formula  symmetry  method  interlayer slip barrier per unit area [meV/Å²]  interlayer sliding barrier (at the harder gap if there are two) [meV/Å²]
TiTeSe  No. 156  r2SCAN+D4  2.30  2.30
AlMnCl₆  No. 5  r2SCAN+rVV10  0.86  0.86
ScSbSe₃  No. 160  optB86b-vdW  2.82  2.82
V₂TeSe₃  No. 6  r2SCAN+rVV10  3.34  3.34